{"compound": "Sr2PtZn3Ge4", "space_group": "P-4m2", "system": "neutral germanium vacancy (VGe) (site 1 of 3), 30-atom cell, μi = μi(pure element)", "method": "r²SCAN+SOC", "remark": "doubtful: it includes the strain energy of another functional's geometry", "formation energy [eV]": 0.30}
{"compound": "La2ZnIn", "space_group": "P4/mmm", "system": "neutral indium-on-zinc antisite (InZn), 32-atom cell, μi = μi(pure element)", "method": "vdW-DF", "remark": "doubtful: it includes the strain energy of another functional's geometry", "formation energy [eV]": 0.14}
{"compound": "Y3Rh2AuIn3", "space_group": "P31m", "system": "neutral indium-on-rhodium antisite (InRh), 27-atom cell, μi = μi(pure element)", "method": "r2SCAN meta-GGA", "formation energy [eV]": 0.56}
{"compound": "MgHf3N4", "space_group": "Pm-3m", "system": "neutral Mg vacancy, 32-atom cell, from the pure elements", "method": "OFR2", "remark": "doubtful", "formation energy [eV]": 1.54}
{"compound": "TaNb15", "space_group": "Cmmm", "system": "neutral niobium vacancy (VNb) (site 4 of 7), 32-atom simulation cell, Nb-rich chemical potentials", "method": "HSE06 hybrid DFT", "remark": "doubtful: it includes the strain energy of another functional's geometry", "formation energy [eV]": 3.11}
{"compound": "Ga3Al3PAs5", "space_group": "Pmm2", "system": "neutral P-on-Al antisite (site 1 of 2), 24-atom cell, from the pure elements", "method": "WC", "remark": "doubtful: it includes the strain energy of another functional's geometry", "formation energy [eV]": 2.67}
{"compound": "Hf5Fe2Au", "space_group": "I4/mcm", "system": "neutral gold vacancy (VAu), 32-atom cell, μi = μi(pure element)", "method": "r²SCAN-L", "remark": "doubtful: it includes the strain energy of another functional's geometry", "formation energy [eV]": 2.45}
{"compound": "Hf4SSeTe6", "space_group": "Pm", "system": "neutral hafnium self-interstitial (Hf_{i}), 24-atom cell, μi = μi(pure element)", "method": "r²SCAN+D3(BJ)", "formation energy [eV]": -1.70}
{"compound": "Y8GaAl2", "space_group": "P-1", "system": "neutral Al interstitial, 33-atom cell, from the pure elements", "method": "r²SCAN+D3(BJ)-ATM", "formation energy [eV]": -0.03}
{"compound": "Ba3Pt7Cu2", "space_group": "R-3m", "system": "neutral platinum vacancy (VPt) (7-fold site), 36-atom cell, μi = μi(pure element)", "method": "r2SCAN meta-GGA", "formation energy [eV]": 1.73}
{"compound": "Hf3Sn2Se5Te5", "space_group": "P1", "system": "neutral tellurium self-interstitial (Te_{i}), 30-atom cell, μi = μi(pure element)", "method": "rVV10", "formation energy [eV]": 0.83}
{"compound": "MnPtPd2", "space_group": "P4/mmm", "system": "neutral platinum vacancy (VPt), 32-atom cell, μi = μi(pure element)", "method": "r2SCAN meta-GGA", "remark": "doubtful: it includes the strain energy of another functional's geometry", "formation energy [eV]": 1.47}
{"compound": "Ca3Mg2Ag", "space_group": "P4/mmm", "system": "neutral magnesium-on-silver antisite (MgAg), 24-atom cell, μi = μi(pure element)", "method": "HSE06 hybrid DFT", "remark": "doubtful: it includes the strain energy of another functional's geometry", "formation energy [eV]": 0.55}
{"compound": "BaSr3S4", "space_group": "P4/mmm", "system": "neutral strontium vacancy (VSr) (site 1 of 2), 32-atom cell, μi = μi(pure element)", "method": "optPBE-vdW", "remark": "doubtful: it includes the strain energy of another functional's geometry", "formation energy [eV]": 7.51}
{"compound": "Cd2Zn3S3Se2", "space_group": "Cm", "system": "neutral S vacancy (next to 1 Cd and 3 Zn), 30-atom cell, from the pure elements", "method": "optB88-vdW", "remark": "doubtful: it includes the strain energy of another functional's geometry", "formation energy [eV]": 3.18}
{"compound": "Ti3Co4Cu", "space_group": "R-3m", "system": "neutral copper-on-titanium antisite (CuTi) (8-fold site), 32-atom cell, μi = μi(pure element)", "method": "DFT-LDA", "remark": "doubtful: it includes the strain energy of another functional's geometry", "formation energy [eV]": 1.34}
{"compound": "Ba3Sr2Ca", "space_group": "Cmmm", "system": "neutral strontium self-interstitial (Sr_{i}), 24-atom cell, μi = μi(pure element)", "method": "MACE-MPA-0 (machine-learned potential)", "formation energy [eV]": 1.11}
{"compound": "Au2Cu3InSn6", "space_group": "R-3", "system": "neutral In-on-Au antisite, 24-atom cell, from the pure elements", "method": "HSE06 hybrid DFT", "remark": "doubtful: it includes the strain energy of another functional's geometry", "formation energy [eV]": 0.69}
{"compound": "Pt7Ag6", "space_group": "R-3m", "system": "neutral silver vacancy (VAg) (16-fold site), 52-atom simulation cell, Ag-rich chemical potentials", "method": "r2SCAN meta-GGA", "formation energy [eV]": 0.95}
{"compound": "CaH12O6Cl2", "space_group": "P321", "system": "neutral oxygen vacancy (VO) (4-fold site), 42-atom cell, μi = μi(pure element)", "method": "HSE06 hybrid DFT", "remark": "doubtful: it includes the strain energy of another functional's geometry", "formation energy [eV]": 3.47}
{"compound": "Zr3TiSb2As2", "space_group": "P3m1", "system": "neutral antimony-on-titanium antisite (SbTi), 32-atom cell, μi = μi(pure element)", "method": "r²SCAN+SOC", "remark": "doubtful: it includes the strain energy of another functional's geometry", "formation energy [eV]": 3.80}
{"compound": "L10 PdCd", "system": "neutral palladium vacancy (VPd), 32-atom simulation cell, Pd-rich chemical potentials", "method": "DFT (PBEsol)", "formation energy [eV]": 1.26}
{"compound": "Pd7Cu3", "space_group": "C2/m", "system": "neutral O interstitial, 30-atom cell, Pd-rich", "method": "r²SCAN+D3(BJ)", "formation energy [eV]": 0.88}
{"compound": "Sr2In", "space_group": "P31m", "system": "neutral indium vacancy (VIn) (9-fold site), 27-atom simulation cell, Sr-rich chemical potentials", "method": "optB88-vdW", "remark": "doubtful: it includes the strain energy of another functional's geometry", "formation energy [eV]": 0.30}